DFT results

Within r2SCAN, TaMnRu2 [P4/mmm] (remark: without LO-TO splitting) is found to have a top optical phonon of 260 cm-1.

VB3 [R-3m] was studied in TM, where its volume equals 8.3 Å³/atom.